DFT results

Q: What does rev-vdW-DF2//r2SCAN+rVV10 give for the reaction In(CH3)2* → InCH3* + CH3* (decomposition of an adsorbed fragment; the group's CH3 moves to a surface In atom that is three or more bonds from its site, and its In atom bonds to a surface N atom that is two bonds from its site) at two bonded surface atoms (In-H and N-In(CH3)2) on InN (10-10) surface, otherwise clean (1.61 nm² simulation cell) (remark: r2SCAN+rVV10 missed its lab check on barriers; the surface rearranged as it relaxed)?
A: The activation barrier relative to the start of the reaction pathway is 0.23 eV and the barrier for the reverse reaction is 0.43 eV.

Q: What does RPBE//r2SCAN+rVV10 give for the reaction Cl* + H* → HCl (ligand's removal by adsorbed hydrogen; following HCl → Cl* + H*) on Co(0001) clean surface (0.84 nm² simulation cell) (remark: not checked against measurements)?
A: The reaction barrier is 1.48 eV, the reverse barrier height with respect to the products in their adsorbed state is -0.03 eV and the overall energy barrier including desorption (largest rise from any state to a later one) is 1.51 eV.

Q: What does r2SCAN+rVV10 give for the reaction C5H5* + H* → CpH (ligand's removal by adsorbed hydrogen; following CpH → C5H5* + H*) on Ta(110) clean surface (1.23 nm² simulation cell) (remark: not checked against measurements)?
A: The reaction barrier is 1.17 eV, the reverse barrier height with respect to the products in their adsorbed state is 0.15 eV and the overall energy barrier including desorption (largest rise from any state to a later one) is 4.57 eV.

Task: estimate the RPBE//r2SCAN+rVV10 result for the ligand transfer F* + Si(CH3)3(NMe2) → NMe2* + SiF(CH3)3, which hands NMe2 to a top Al atom (originally bonded to 6 F) on α-AlF3(01-12) at its sixfold site (1.92 nm² cell) (remark: r2SCAN+rVV10 missed its lab check on barriers; a higher saddle may lie on the way; the barrier may be largely the molecule's release from another site).
Answer: activation energy from the adsorbed state 0.72 eV, apparent activation barrier relative to the separated reactants 1.27 eV, energy barrier of the back reaction from the adsorbed products 1.02 eV and overall barrier including desorption (largest rise from any state to a later one) 1.27 eV